{"compound": "La-substituted Pbca HfO2 (6.25% of cation sites) carrying both compensating (1.56%) and uncompensated (3.12%) vacancies on the O sublattice", "system": "zero pressure, one Hf30La2O61 SQS", "method": "r2SCAN+rVV10", "ECN of La": 6.1, "average bond length of La [angstrom]": 2.413, "ECN of Hf": 6.5, "average bond length of Hf [angstrom]": 2.130, "ECN of O": 3.3, "average bond length of O [angstrom]": 2.133}
{"compound": "antipolar orthorhombic (Pbca) HfO2 with La on 6.25% of the cation sites and compensating vacancies on 1.56% of the O sites", "system": "clamped to the polar phase's (001) plane at +3% biaxial strain, in its own lowest orientation, one quasi-random Hf30La2O63 cell", "method": "r2SCAN+rVV10", "ECN of La": 6.5, "average bond length of La [angstrom]": 2.412, "ECN of Hf": 6.6, "average bond length of Hf [angstrom]": 2.149, "ECN of O": 3.3, "average bond length of O [angstrom]": 2.153}